{"compound": "AgCu19", "space_group": "P-1", "system": "neutral Cu vacancy (site 9 of 10), 40-atom cell", "method": "DFT-r2SCAN", "density of electronic states g(E) within roughly 0.4 eV on either side of the Fermi level [states/eV per atom]": 0.286}
{"compound": "Al4GaRhSc", "space_group": "No. 123", "system": "cadmium atom occupying an aluminum lattice site, 1 in every 16 substituted", "method": "DFT-r2SCAN", "density of electronic states g(E) within roughly 0.4 eV on either side of the Fermi level [states/eV per atom]": 0.270}
{"compound": "RuTiBa2O6", "space_group": "No. 123", "method": "DFT-HSE06", "remark": "doubtful: the run may have ended in a false, metastable or unconverged electronic or spin state", "density of electronic states g(E) within roughly 0.4 eV on either side of the Fermi level [states/eV per atom]": 0.095, "spin polarisation of the electronic states near the Fermi level [%]": -98.10}
{"compound": "ZrLa6O12", "space_group": "No. 148", "system": "neutral vacant oxygen site (next to 4 La), 38 atoms per supercell", "method": "DFT-HSE06", "density of electronic states g(E) within roughly 0.4 eV on either side of the Fermi level [states/eV per atom]": 0.716}
{"compound": "BaSbAs", "space_group": "No. 156", "system": "silicon atom occupying an arsenic lattice site, 1 in every 9 substituted", "method": "DFT-r2SCAN", "density of electronic states g(E) within roughly 0.4 eV on either side of the Fermi level [states/eV per atom]": 0.339}
{"compound": "RuNi7Si12", "space_group": "No. 21", "method": "mTASK", "density of electronic states g(E) within roughly 0.4 eV on either side of the Fermi level [states/eV per atom]": 0.350}
{"compound": "Sn3NbS8", "system": "neutral niobium-on-tin antisite (site 1 of 2) in a sheet, 36 atoms per supercell", "method": "DFT-r2SCAN", "density of electronic states g(E) within roughly 0.4 eV on either side of the Fermi level [states/eV per atom]": 0.175}
{"compound": "Mo5V3N8", "space_group": "No. 10", "system": "neutral vacant nitrogen site (site 3 of 4), 32 atoms per supercell", "method": "DFT-r2SCAN", "density of electronic states g(E) within roughly 0.4 eV on either side of the Fermi level [states/eV per atom]": 0.392}
{"compound": "Y3SeS2", "space_group": "No. 164", "system": "neutral nitrogen interstitial, 24 atoms per supercell", "method": "DFT (LDA)", "density of electronic states g(E) within roughly 0.4 eV on either side of the Fermi level [states/eV per atom]": 0.405}
{"compound": "Al3MoSc4", "space_group": "No. 139", "system": "titanium atom occupying a scandium lattice site, 12.5% Ti substitution", "method": "DFT-r2SCAN", "remark": "doubtful: the average over energy may be far from the value at the Fermi level itself, and can even change the other way", "density of electronic states g(E) within roughly 0.4 eV on either side of the Fermi level [states/eV per atom]": 0.471}
{"compound": "Pt9Hf2Sb", "space_group": "No. 123", "method": "vdW-DF3-opt1", "density of electronic states g(E) within roughly 0.4 eV on either side of the Fermi level [states/eV per atom]": 0.405}
{"compound": "Ga4Rh3", "space_group": "No. 166", "system": "iridium atom occupying a rhodium lattice site (14-fold site), 1 in every 12 substituted", "method": "OFR2", "density of electronic states g(E) within roughly 0.4 eV on either side of the Fermi level [states/eV per atom]": 0.439}